Simulation summary

HSE06 gives a substitutional beryllium impurity at the boron site in hexagonal BN (at the measured lattice, charge 0, spin 1/2, about C2v symmetry, nucleus: Be with 3 N at 1.54 to 1.58 Å, part of the defect, 1.58 Å from the atom with the most spin) a principal ⁹Be hyperfine coupling smallest in magnitude of 2.22 MHz, a principal ⁹Be hyperfine coupling of middle magnitude of 4.60 MHz and a principal hyperfine value of Be-9, largest in magnitude of 5.08 MHz.